Simulation summary

Formula  Case  Method  Remark  Result
α-quartz SiO2(10-10) at a vicinal silanol density of 7.6 nm⁻²  reaction O-H* + WF6 → O-WF5* + HF (first ligand exchange), cell cross-section 1.31 nm² parallel to the surface  transition-state theory on RPBE//r²SCAN+rVV10  r2SCAN+rVV10 missed its lab check on barriers  log10 of the gas-surface reaction rate in s⁻¹ per free site at a reactant gas pressure of 1 Torr and 100 °C -20.1; log10 of the gas-surface reaction rate in s⁻¹ per free site at a reactant gas pressure of 1 Torr and 200 °C -15.8; log10 of the gas-surface reaction rate in s⁻¹ per free site at a reactant gas pressure of 1 Torr and 300 °C -13.0; log10 of the gas-surface reaction rate in s⁻¹ per free site at a reactant gas pressure of 1 Torr and 400 °C -10.9
(111) surface of germanium with every outermost atom terminated by a single hydrogen atom  etch step (*Ge)Ge(OH)3 + H2O(g) → *GeH + Ge(OH)4(g) (H2O breaking the last Ge-Ge back bond; once the site has reacted with 2 H2O), computational cell spanning 1.25 nm² in the surface plane  transition-state theory on r²SCAN+rVV10  this method missed its lab check on barriers  log₁₀[r(1 Torr, 25 °C)/s⁻¹] for reaction from the gas phase (r per free site) -17.7; log₁₀[r(1 Torr, 250 °C)/s⁻¹] for reaction from the gas phase (r per free site) -9.4; log₁₀[r(1 Torr, 600 °C)/s⁻¹] for reaction from the gas phase (r per free site) -4.9; log10(k/s⁻¹) for barrier crossing from the adsorbed state at 25 °C -14.8; log10(k/s⁻¹) for barrier crossing from the adsorbed state at 250 °C -3.4; log10(k/s⁻¹) for barrier crossing from the adsorbed state at 600 °C 2.7
Si(111)(2×2) surface reconstructed with adatoms and rest atoms, no adsorbates  etch step SF4(g) → F (on 1 Si) + SF3 (on 1 Si) (SF4 breaking its S-F bond), simulation cell with a 1.54 nm² cross-section parallel to the surface  transition-state theory on HSE06-D3(BJ)//r²SCAN+rVV10  not checked against measurements  log10 of the rate of passing over the activation barrier in s⁻¹ per available site, gas reactant at 1 Torr, 25 °C 4.4; log10 of the rate of passing over the activation barrier in s⁻¹ per available site, gas reactant at 1 Torr, 250 °C 2.9; log10 of the rate of passing over the activation barrier in s⁻¹ per available site, gas reactant at 1 Torr, 600 °C 2.3; log10(k/s⁻¹) from the adsorbed state at 25 °C 8.6; log10(k/s⁻¹) from the adsorbed state at 250 °C 10.1; log10(k/s⁻¹) from the adsorbed state at 600 °C 10.9
(100)-oriented Si0.5Ge0.5 with a 2×1 surface whose dimer atoms each carry one F  etch step (*Ge)(*Si)(*SiF)GeF + HF(g) → (*Si)(*SiF)GeF2 + *GeH (HF breaking the Ge-Ge back bond), Ge site, starting neighbours F 1.75 Å, Si 2.40 Å, Si 2.47 Å, Ge 2.43 Å, the 2.43 Å bond breaks, 1.22 nm² surface cell  transition-state theory on HSE06-D3(BJ)//r²SCAN+rVV10 with a ωB97M-V cluster correction  r2SCAN+rVV10 missed its lab check on barriers; one random arrangement of the alloy  log₁₀[r(1 Torr, 25 °C)/s⁻¹] for reaction from the gas phase (r per free site) -20.6; log₁₀[r(1 Torr, 250 °C)/s⁻¹] for reaction from the gas phase (r per free site) -10.5; log₁₀[r(1 Torr, 600 °C)/s⁻¹] for reaction from the gas phase (r per free site) -5.0; log10(k/s⁻¹) for barrier crossing from the adsorbed state at 25 °C -18.4; log10(k/s⁻¹) for barrier crossing from the adsorbed state at 250 °C -5.1; log10(k/s⁻¹) for barrier crossing from the adsorbed state at 600 °C 1.9
Ge(001)-(2×1):Cl  reaction Ge2H6(g) + Cl* → GeH3* + GeH3Cl(g) (exchange with a surface group; the two bonds swap partners) at a surface Sn atom next to Ge, cell cross-section 2.56 nm² parallel to the surface  transition-state theory on ωB97M-V//r²SCAN+rVV10 with a CCSD(T) cluster correction  not checked against measurements; other bonds change too  log10 of the gas-surface reaction rate in s⁻¹ per free site at a reactant gas pressure of 1 Torr and 300 °C -10.1; log10 of the gas-surface reaction rate in s⁻¹ per free site at a reactant gas pressure of 1 Torr and 400 °C -8.2; log10 of the gas-surface reaction rate in s⁻¹ per free site at a reactant gas pressure of 1 Torr and 500 °C -6.7; log10(k/s⁻¹) from the adsorbed state at 300 °C -1.7; log10(k/s⁻¹) from the adsorbed state at 400 °C 0.6; log10(k/s⁻¹) from the adsorbed state at 500 °C 2.4
β-Si3N4(0001) with 6.0 NH2 and 6.0 NH per nm²  reaction N-SiCl3* + NH2 → N-SiCl2(NH2)* + Cl (ligand's substitution by a radical; following N-H* + SiCl4 → N-SiCl3* + HCl; the grafted Si is bonded to one NH of the surface), 1.50 nm² cell  transition-state theory on RPBE//r²SCAN+rVV10  not checked against measurements  log10 of the gas-surface reaction rate in s⁻¹ per free site at a reactant gas pressure of 1 Torr and 100 °C -6.0; log10 of the gas-surface reaction rate in s⁻¹ per free site at a reactant gas pressure of 1 Torr and 200 °C -4.3; log10 of the gas-surface reaction rate in s⁻¹ per free site at a reactant gas pressure of 1 Torr and 300 °C -3.1; log10 of the gas-surface reaction rate in s⁻¹ per free site at a reactant gas pressure of 1 Torr and 400 °C -2.3
clean InSb(110)  reaction Si2H6(g) → SiH3* + SiH3* (dissociative adsorption; SiH3 goes to the In atom and SiH3 to the Sb atom) at two bonded surface atoms (bare In and bare Sb), 1.80 nm² cell  transition-state theory on r²SCAN+rVV10  this method missed its lab check on barriers  log10 of the gas-surface reaction rate in s⁻¹ per free site at a reactant gas pressure of 1 Torr and 300 °C -7.8; log10 of the gas-surface reaction rate in s⁻¹ per free site at a reactant gas pressure of 1 Torr and 400 °C -6.3; log10 of the gas-surface reaction rate in s⁻¹ per free site at a reactant gas pressure of 1 Torr and 500 °C -5.1; log10(k/s⁻¹) from the adsorbed state at 300 °C -1.6; log10(k/s⁻¹) from the adsorbed state at 400 °C 0.5; log10(k/s⁻¹) from the adsorbed state at 500 °C 2.1
otherwise clean AlN(10-10) surface  reaction GeH4(g) + NH2* → NH(GeH3)* + H2(g) (exchange with a surface group; the molecule's Ge atom gives one of its own H atoms to the leaving group, and takes the surface's) at a surface Al atom, adjacent N-H group, surface supercell of 1.23 nm²  transition-state theory on ωB97M-V//r²SCAN+rVV10  not checked against measurements; a lower path may exist; the reference surface relaxed to a lower form; the surface rearranged as it relaxed  log10 of the gas-surface reaction rate in s⁻¹ per free site at a reactant gas pressure of 1 Torr and 1100 °C -4.3; log10 of the gas-surface reaction rate in s⁻¹ per free site at a reactant gas pressure of 1 Torr and 1350 °C -2.7; log10 of the gas-surface reaction rate in s⁻¹ per free site at a reactant gas pressure of 1 Torr and 1600 °C -1.6; log10 k_int (k_int in s⁻¹, from an intermediate) at 1100 °C 1.9; log10 k_int (k_int in s⁻¹, from an intermediate) at 1350 °C 3.9; log10 k_int (k_int in s⁻¹, from an intermediate) at 1600 °C 5.4